Simulation summary

formula	symmetry	system	method	remark	result	lab value
orthorhombic BFe3	Pnma	-	PBEsol+DMFT at 600 K with a fixed double counting, paramagnetic	-	PM-state E_gap (DMFT) 0.0 eV; DMFT mass renormalization 2.97; Sommerfeld constant per formula unit calculated within DMFT 67.6 mJ/(mol K²); largest instantaneous local magnetic moment along one axis from DMFT 2.27 μ_B; largest dynamically screened local magnetic moment along a single axis in the paramagnetic phase (DMFT) 1.61 μ_B	-
B6Mn5	Cmmm	u: 7.0, double counting: fixed, bands: pbesol, kelvin: 600	PBEsol+DMFT at 600 K with U = 7 eV and a fixed double counting, paramagnetic	-	PM-state E_gap (DMFT) 0.0 eV; largest dynamically screened local magnetic moment along a single axis in the paramagnetic phase (DMFT) 1.59 μ_B; largest instantaneous local magnetic moment along one axis from DMFT 2.40 μ_B	-
C3TiV2	Immm	-	r2SCAN+DMFT at 600 K with a fixed double counting, paramagnetic	-	PM-state E_gap (DMFT) 0.0 eV; DMFT mass renormalization 1.17; largest instantaneous local magnetic moment along one axis from DMFT 1.71 μ_B; largest dynamically screened local magnetic moment along a single axis in the paramagnetic phase (DMFT) 0.11 μ_B	-
CoHf2	I4/mcm	-	PBEsol+DMFT at 600 K with a fixed double counting, paramagnetic	-	PM-state E_gap (DMFT) 0.0 eV; DMFT mass renormalization 1.11; Sommerfeld constant per formula unit calculated within DMFT 8.6 mJ/(mol K²); largest instantaneous local magnetic moment along one axis from DMFT 1.43 μ_B; largest dynamically screened local magnetic moment along a single axis in the paramagnetic phase (DMFT) 0.15 μ_B	CoHf2 (E9_3, Fd-3m): band gap 0 eV (a metal, no gap)
Ir2La5	C2/c	-	PBEsol+DMFT at 600 K with a fixed double counting, paramagnetic	-	PM-state E_gap (DMFT) 0.0 eV; DMFT mass renormalization 1.01; Sommerfeld constant per formula unit calculated within DMFT 18.3 mJ/(mol K²); largest instantaneous local magnetic moment along one axis from DMFT 1.29 μ_B; largest dynamically screened local magnetic moment along a single axis in the paramagnetic phase (DMFT) 0.04 μ_B	-
Nb5Ge4	Pnma	-	PBEsol+DMFT at 600 K with a fixed double counting, paramagnetic	-	PM-state E_gap (DMFT) 0.0 eV; DMFT mass renormalization 1.11; Sommerfeld constant per formula unit calculated within DMFT 15.0 mJ/(mol K²); instantaneous on-site magnetic moment m_inst (DMFT) 1.746 μ_B; long-time local moment from DMFT 0.11 μ_B	-
GdCoGa5	P4/mmm	-	r2SCAN+DMFT at 600 K with a fixed double counting, paramagnetic	-	PM-state E_gap (DMFT) 0.0 eV; DMFT mass renormalization 1.10; Sommerfeld constant per formula unit calculated within DMFT 4.8 mJ/(mol K²); largest instantaneous local magnetic moment along one axis from DMFT 1.38 μ_B; largest dynamically screened local magnetic moment along a single axis in the paramagnetic phase (DMFT) 0.10 μ_B	-
VSe5	Cmcm	-	PBEsol+DMFT at 600 K with a fixed double counting, paramagnetic	-	PM-state E_gap (DMFT) 0.0 eV; largest instantaneous local magnetic moment along one axis from DMFT 1.99 μ_B; largest dynamically screened local magnetic moment along a single axis in the paramagnetic phase (DMFT) 1.24 μ_B	-
Ti3MoIr2	Cmmm	-	r2SCAN+DMFT at 600 K with a fixed double counting, paramagnetic	-	PM-state E_gap (DMFT) 0.0 eV; DMFT mass renormalization 1.07; Sommerfeld constant per formula unit calculated within DMFT 5.3 mJ/(mol K²); instantaneous on-site magnetic moment m_inst (DMFT) 1.671 μ_B; long-time local moment from DMFT 0.06 μ_B	-
NTi4	C2/m	double counting: fixed, bands: pbesol, kelvin: 600	PBEsol+DMFT at 600 K with a fixed double counting, paramagnetic	-	PM-state E_gap (DMFT) 0.0 eV; DMFT mass renormalization 1.18; Sommerfeld constant per formula unit calculated within DMFT 7.6 mJ/(mol K²); largest dynamically screened local magnetic moment along a single axis in the paramagnetic phase (DMFT) 0.11 μ_B; largest instantaneous local magnetic moment along one axis from DMFT 1.62 μ_B	-
zeta-Mn2N	-	double counting: following, kelvin: 600	r2SCAN+DMFT at 600 K, paramagnetic	-	PM-state E_gap (DMFT) 0.0 eV; largest instantaneous local magnetic moment along one axis from DMFT 3.51 μ_B	-
B2 AlIr	Pm-3m	-	r2SCAN+DMFT at 600 K with a fixed double counting, paramagnetic	-	PM-state E_gap (DMFT) 0.0 eV; DMFT mass renormalization 1.10; Sommerfeld constant per formula unit calculated within DMFT 0.8 mJ/(mol K²); instantaneous on-site magnetic moment m_inst (DMFT) 1.183 μ_B; long-time local moment from DMFT 0.00 μ_B	-
Heusler AlCo2Ti	Fm-3m	-	r2SCAN+DMFT at 600 K with a fixed double counting, paramagnetic	-	PM-state E_gap (DMFT) 0.0 eV; largest instantaneous local magnetic moment along one axis from DMFT 1.56 μ_B; largest dynamically screened local magnetic moment along a single axis in the paramagnetic phase (DMFT) 0.32 μ_B	-
As2NbNi	Pnma	-	PBEsol+DMFT at 600 K with a fixed double counting, paramagnetic	-	PM-state E_gap (DMFT) 0.0 eV; DMFT mass renormalization 1.15; Sommerfeld constant per formula unit calculated within DMFT 4.1 mJ/(mol K²); largest instantaneous local magnetic moment along one axis from DMFT 1.72 μ_B; largest dynamically screened local magnetic moment along a single axis in the paramagnetic phase (DMFT) 0.07 μ_B	-
Al9CaMn3	C2/m	double counting: fixed, kelvin: 600	r2SCAN+DMFT at 600 K with a fixed double counting, paramagnetic	-	PM-state E_gap (DMFT) 0.0 eV; largest instantaneous local magnetic moment along one axis from DMFT 2.24 μ_B	-
L21 Fe2GaTi	-	-	PBEsol+DMFT at 600 K with a fixed double counting, paramagnetic	-	PM-state E_gap (DMFT) 0.0 eV; DMFT mass renormalization 1.70; Sommerfeld constant per formula unit calculated within DMFT 22.9 mJ/(mol K²); largest instantaneous local magnetic moment along one axis from DMFT 1.85 μ_B; largest dynamically screened local magnetic moment along a single axis in the paramagnetic phase (DMFT) 0.59 μ_B	-
L12 FePd3	Pm-3m	-	r2SCAN+DMFT at 600 K with a fixed double counting, paramagnetic	-	PM-state E_gap (DMFT) 0.0 eV; largest instantaneous local magnetic moment along one axis from DMFT 3.16 μ_B; largest dynamically screened local magnetic moment along a single axis in the paramagnetic phase (DMFT) 3.04 μ_B	band gap 0 eV (a metal, no gap)
BaCu3Ni2	P6/mmm	double counting: fixed, bands: pbesol, kelvin: 600	PBEsol+DMFT at 600 K with a fixed double counting, paramagnetic	-	PM-state E_gap (DMFT) 0.0 eV; DMFT mass renormalization 1.27; Sommerfeld constant per formula unit calculated within DMFT 7.1 mJ/(mol K²); largest dynamically screened local magnetic moment along a single axis in the paramagnetic phase (DMFT) 0.10 μ_B; largest instantaneous local magnetic moment along one axis from DMFT 0.91 μ_B	-
Ti3C2H	R3m	-	PBEsol+DMFT at 600 K with a fixed double counting, paramagnetic	-	PM-state E_gap (DMFT) 0.0 eV; DMFT mass renormalization 1.13; Sommerfeld constant per formula unit calculated within DMFT 6.6 mJ/(mol K²); largest instantaneous local magnetic moment along one axis from DMFT 1.56 μ_B; largest dynamically screened local magnetic moment along a single axis in the paramagnetic phase (DMFT) 0.10 μ_B	-
Hf2Ta2C3	R-3m	double counting: fixed, bands: pbesol, kelvin: 600	PBEsol+DMFT at 600 K with a fixed double counting, paramagnetic	-	PM-state E_gap (DMFT) 0.0 eV; DMFT mass renormalization 1.03; Sommerfeld constant per formula unit calculated within DMFT 3.9 mJ/(mol K²); largest dynamically screened local magnetic moment along a single axis in the paramagnetic phase (DMFT) 0.00 μ_B; largest instantaneous local magnetic moment along one axis from DMFT 1.62 μ_B	-
FeMn7	Fm-3m	-	r2SCAN+DMFT at 600 K with a fixed double counting, paramagnetic	-	PM-state E_gap (DMFT) 0.0 eV; largest instantaneous local magnetic moment along one axis from DMFT 3.09 μ_B; long-time local moment from DMFT 2.58 μ_B	-
HfTi3C4	Pm-3m	-	r2SCAN+DMFT at 600 K with a fixed double counting, paramagnetic	-	PM-state E_gap (DMFT) 0.0 eV; DMFT mass renormalization 1.04; Sommerfeld constant per formula unit calculated within DMFT 2.3 mJ/(mol K²); largest instantaneous local magnetic moment along one axis from DMFT 1.47 μ_B; largest dynamically screened local magnetic moment along a single axis in the paramagnetic phase (DMFT) 0.02 μ_B	-
L12 Fe3Ge	-	-	PBEsol+DMFT at 600 K with a fixed double counting, paramagnetic	-	PM-state E_gap (DMFT) 0.0 eV; largest instantaneous local magnetic moment along one axis from DMFT 2.30 μ_B; largest dynamically screened local magnetic moment along a single axis in the paramagnetic phase (DMFT) 1.73 μ_B	-
Fe3GaSi2	P212121	double counting: fixed, bands: r2scan, kelvin: 600	r2SCAN+DMFT at 600 K with a fixed double counting, paramagnetic	-	PM-state E_gap (DMFT) 0.0 eV; long-time local moment from DMFT 0.44 μ_B; largest instantaneous local magnetic moment along one axis from DMFT 1.71 μ_B	-
HoMnSn2	P21/m	double counting: fixed, bands: pbesol, kelvin: 600	PBEsol+DMFT at 600 K with a fixed double counting, paramagnetic	4f levels left out; 4f moments left out	PM-state E_gap (DMFT) 0.0 eV; largest dynamically screened local magnetic moment along a single axis in the paramagnetic phase (DMFT) 3.16 μ_B; largest instantaneous local magnetic moment along one axis from DMFT 3.38 μ_B	-
CaIr2Ti2	I4/mmm	-	r2SCAN+DMFT at 600 K with a fixed double counting, paramagnetic	-	PM-state E_gap (DMFT) 0.0 eV; DMFT mass renormalization 1.10; Sommerfeld constant per formula unit calculated within DMFT 10.3 mJ/(mol K²); instantaneous on-site magnetic moment m_inst (DMFT) 1.559 μ_B; long-time local moment from DMFT 0.11 μ_B	-
CCo2GaY	Cmcm	-	r2SCAN+DMFT at 600 K with a fixed double counting, paramagnetic	-	PM-state E_gap (DMFT) 0.0 eV; DMFT mass renormalization 1.25; Sommerfeld constant per formula unit calculated within DMFT 9.8 mJ/(mol K²); largest instantaneous local magnetic moment along one axis from DMFT 1.42 μ_B; largest dynamically screened local magnetic moment along a single axis in the paramagnetic phase (DMFT) 0.12 μ_B	-
ScHf4NbSi4	Pm	double counting: fixed, bands: r2scan, kelvin: 600	r2SCAN+DMFT at 600 K with a fixed double counting, paramagnetic	-	PM-state E_gap (DMFT) 0.0 eV; DMFT mass renormalization 1.02; Sommerfeld constant per formula unit calculated within DMFT 15.5 mJ/(mol K²); largest dynamically screened local magnetic moment along a single axis in the paramagnetic phase (DMFT) 0.10 μ_B; largest instantaneous local magnetic moment along one axis from DMFT 1.72 μ_B	-
Co2ScTi	Fm-3m	double counting: fixed, bands: pbesol, kelvin: 600	PBEsol+DMFT at 600 K with a fixed double counting, paramagnetic	-	PM-state E_gap (DMFT) 0.0 eV; DMFT mass renormalization 1.61; Sommerfeld constant per formula unit calculated within DMFT 18.1 mJ/(mol K²); long-time local moment from DMFT 0.37 μ_B; largest instantaneous local magnetic moment along one axis from DMFT 1.62 μ_B	-
CSnV2 MAX phase	P63/mmc	-	r2SCAN+DMFT at 600 K with a fixed double counting, paramagnetic	-	PM-state E_gap (DMFT) 0.0 eV; DMFT mass renormalization 1.20; largest instantaneous local magnetic moment along one axis from DMFT 1.79 μ_B; largest dynamically screened local magnetic moment along a single axis in the paramagnetic phase (DMFT) 0.20 μ_B	-
AlCoFe	P3m1	-	r2SCAN+DMFT at 600 K with a fixed double counting, paramagnetic	-	PM-state E_gap (DMFT) 0.0 eV; largest instantaneous local magnetic moment along one axis from DMFT 2.67 μ_B; largest dynamically screened local magnetic moment along a single axis in the paramagnetic phase (DMFT) 2.40 μ_B	-
VMnGa5	Cmmm	u: 6.0, double counting: fixed, bands: pbesol, kelvin: 600	PBEsol+DMFT at 600 K with U = 6 eV and a fixed double counting, paramagnetic	-	PM-state E_gap (DMFT) 0.0 eV; largest dynamically screened local magnetic moment along a single axis in the paramagnetic phase (DMFT) 2.37 μ_B; largest instantaneous local magnetic moment along one axis from DMFT 2.89 μ_B	-